First-principles data

near-interface oxygen vacancy in a-ZrO2/a-Al2O3, 1.7 Å into the amorphous ZrO2 from interface 2, at a site bonded to 1 Al + 2 Zr by HSE06 hybrid DFT (remark: one site in one model; the glass itself may hold the carrier; includes a wider rearrangement of the stack; the carrier is trapped on other atoms nearby; not converged with the cell's size; this method missed its lab check; includes rebonding) → vertical transition level relative to the a-ZrO2 valence band maximum, q = 0 → +1 2.09 eV, Franck-Condon relaxation energy in charge state +1 after the vertical transition from 0 2.80 eV, configuration-coordinate difference ΔQ between the +1 and 0 charge states 24.7 amu^½ Å